Computed values

Q: What does DFT (PBEsol) give for Rb2AgCl7 (I4/mmm, #139)?
A: The electron band mass is 0.36 m₀.

Task: estimate the r²SCAN+D3(BJ) result for TiZrSnS6 (Cm, #8).
Answer: electron band mass 0.74 m₀

Q: What does AM05 give for Pb2HfOS3 (Immm)?
A: The electron band mass is 0.21 m₀.

Q: What does hybrid DFT (HSE06) give for CdMg3Te4 (Pmm2)?
A: The electron band mass is 0.17 m₀.

Q: What does DFT (PBEsol) give for Ag2CdZrS4 (I-42m, #121)?
A: The electron band mass is 0.86 m₀.

Task: estimate the r²SCAN+D3(BJ) result for MgS2O6 (R3, #146).
Answer: electron band mass 0.79 m₀

Task: estimate the DFT (PBEsol) result for Zn4SSe2Te (I-42m).
Answer: electron band mass 0.10 m₀

Task: estimate the PBEsol+D3 result for Cs2SiGeH6 (Pm, #6).
Answer: electron band mass 0.84 m₀

Q: What does DFT (PBEsol) give for HfPtSn2S8 (C2/m, #12) (remark: doubtful)?
A: The electron band mass is 0.39 m₀.

Task: estimate the LAK result for B3PAsSb (P3m1, #156).
Answer: electron band mass 0.32 m₀

Task: estimate the HLE17 result for MgGeN2 (I-42d, #122).
Answer: electron band mass 0.27 m₀

Task: estimate the DFT (PBEsol) result for YInW2O8 (P-3m1, #164) (remark: doubtful).
Answer: electron band mass 1.44 m₀

Q: What does rVV10 give for ScInN2 (C2/m, #12)?
A: The electron band mass is 0.46 m₀.

Q: What does DFT (PBEsol) give for Ca2Mg4Te3S3 (C2/m, #12)?
A: The electron band mass is 0.42 m₀.

Q: What does DFT (r2SCAN) give for Mg3Zn3S2Te4 (Cm, #8)?
A: The electron band mass is 0.20 m₀.

Task: estimate the r²SCAN+rVV10 result for Sr2MnSnO6 (I4/m, #87) (remark: doubtful).
Answer: electron band mass 0.68 m₀